First-principles data

Compound; Space group; Theory; Result
Rh2HgS4; Fd-3m, #227; r²SCAN; atomic volume 19 Å³ per atom
SnICl; Pmn21; rev-vdW-DF2; magnetization M 0.0 μB/atom